We ran HSE06 (partly with r2SCAN force constants) + T-matrix and Boltzmann transport on beryllium vacancies in wurtzite BeO in P63mc (charge -2, no free-carrier scattering, averaged over directions) (remark: the same calculation in r2SCAN missed its lab check on dopants that give free carriers; the defect's scattering is probably a little low; a lower structure may have been missed; this charge state may not be the stable one) and found that its n_defect for a 10% reduction in κL at 300 K is 8.4e+18 cm^-3 and its n_defect for a 50% reduction in κL at 300 K is 1e+20 cm^-3.

We ran r2SCAN + Boltzmann transport with a constant mean free path on Ba2Pd5Ge4 in Cmce (r2SCAN structure, axes c < a < b) (remark: this method missed its lab check; the bands' parts of the mean Hall coefficient nearly cancel, so unequal scattering could change even its sign; so anisotropic that a polycrystal's value can lie far from the mean) and found that its ordinary RH at 295 K (H ∥ a, low-field limit, negative if electron-like) is -0.951 ×10⁻¹⁰ m³/C, its ordinary Hall coefficient for B ∥ b and ωcτ ≪ 1 at 295 K (RH < 0 for electrons) is 4.66 ×10⁻¹⁰ m³/C, its low-field ordinary RH (295 K, H ∥ c) is 2.17 ×10⁻¹⁰ m³/C and its ordinary ⟨RH⟩ (295 K, B → 0, orientation average) is 1.96 ×10⁻¹⁰ m³/C.

When tetragonal (P42/nmc) Hf0.5Zr0.5O2 with Y on 6.25% of the cation sites, Sc on 6.25% of the cation sites and compensating vacancies on 3.12% of the O sites (stress-free, one quasi-random Hf14Zr14Y2Sc2O62 cell) is calculated with LDA (remark: not checked against measurements), the shortest pseudocubic lattice parameter is 5.035 Å, the intermediate axis length of the pseudocubic unit cell is 5.036 Å and the longest pseudocubic lattice constant is 5.076 Å.

We ran rev-vdW-DF2//r2SCAN+rVV10 on the removal of one surface atom as SiCl4(g) on β-Si3N4(10-10) after exchange of 1.5 N/nm² for Cl at a Cl:N ratio of 3:1, starting from the bare surface (1.32 nm² cell) (remark: not checked against measurements; a rebuilt layer, which a real surface needn't reach; an upper bound) and found that its energy of removal at the most favourable site found, using surface ligands where any are needed is 8.74 eV.

We ran r2SCAN on Cu on Si's site in diamond cubic Si in Fd-3m (in its lowest form at each charge) and found that its relaxation volume ΔV_rel of the -2 charge state, Fermi energy at the valence band edge is -4.1 Å3, its relaxation volume in charge state -2 with the Fermi level at the conduction band minimum is 1.6 Å3, its (dE_f/dε_∥)_min over orientations, (001) biaxial strain, tension positive, q = -2, EF = E_VBM is -43 meV/%, its (dE_f/dε_∥)_max over orientations, (001) biaxial strain, tension positive, q = -2, EF = E_VBM is 68 meV/%, its rate of change of the formation energy with uniaxial-stress tensile strain along [110], q = -2, Fermi energy at the valence band edge, lowest value over orientations is -20 meV/% and its maximum strain derivative of the defect formation energy over orientations, uniaxial tension along [110], charge state -2, Fermi level at the VBM is 32 meV/%.

When rutile TiO2 with 2 N for O and 1 O vacancy in 16 formula units (lowest arrangement found, stress-free, space group Cm, the ideal rutile cell's axes a ≤ b, single domain at 0 K and fixed strain) is calculated with PBEsol (remark: the same calculation in r2SCAN+rVV10 missed its lab check; seems to include a switch that may be irreversible; the cell is polar, so this may be a frozen ferroelectric's response; undoped rutile TiO2 comes out much too soft), the differential permittivity along c averaged over fields from −1 to +1 MV/cm is 328, the field-induced polarization at 1 MV/cm along c (stiffer field polarity) is 18.04 μC/cm2, the energy storage density at 1 MV/cm in the stiffer direction along the c axis is 7.10 J/cm³, the field-induced polarization at 1 MV/cm along c (softer field polarity) is 39.86 μC/cm2 and the c-axis energy storage density (ESD) at 1 MV/cm for the softer polarity is 13.83 J/cm³.

We ran r2SCAN+rVV10 on the etch step *MoCl3 + *Cl → MoCl4(g) (the Mo is an adatom, and takes Cl from the terrace) on Cl-covered Mo(110) (5.4 Cl atoms per nm² on the terrace) (1.12 nm² cell) (remark: not checked against measurements; a structure isn't fully relaxed) and found that its ΔEr for forming the adsorbed products, before they desorb is -0.31 eV.

We ran transition-state theory on HSE06-D3(BJ)//r2SCAN+rVV10 on the etch step *Al + *NH2 + HF(g) + H2O(g) → *Al-F + H2O(g) + NH3(g) (HF turning NH2 into NH3, with H2O as the proton's relay) on slab of AlN(0001) with NH3 on one quarter of the topmost Al atoms and NH2 on all the others (1.00 nm² cell) (remark: not checked against measurements; the polar slab has an unscreened field) and found that its log10 of the rate constant of crossing the barrier in s⁻¹ (from an intermediate, 25 °C) is -15.2, its log10 of the rate constant of crossing the barrier in s⁻¹ (from an intermediate, 250 °C) is -3.3 and its log10 of the rate constant of crossing the barrier in s⁻¹ (from an intermediate, 600 °C) is 3.0.

When W(110)-supported W5 cluster (unreacted with the surface) is calculated with PBEsol (remark: the same calculation in r2SCAN+rVV10 missed its lab check), the energy of the heaped or upright form less the flat-lying form is 1.70 eV.

We ran CCSD(T)//ωB97X-D3(BJ) on the gas-phase dissociative ionization e⁻ + SiH2Me2 → SiHMe2⁺ + H + 2 e⁻ (remark: not checked against measurements) and found that its thermochemical threshold Eth(0 K) is 10.73 eV.

When Cu-for-W substitution at the (211) twin boundary in C11b WSi2 (one solute atom per 0.85 nm²) is calculated with RPBE (remark: not checked against measurements), the E_seg at the most stable segregation site, relative to a substitutional site in bulk WSi2 (negative if bound) is -0.92 eV.

When interstitial O near the interface of amorphous HfO2 on amorphous InGaZnO4 (1.8 Å into the amorphous HfO2 from interface 1, bonded to 3 Hf at charge +2, bonded to 1 Ga + 2 Hf + 1 In at charge -2, Fermi level at the VBM of amorphous InGaZnO4, against O2 molecules) is calculated with HSE06 (remark: one site in one model; its depth differs with its charge; not checked against measurements), the E^f (q = -2) is 4.68 eV.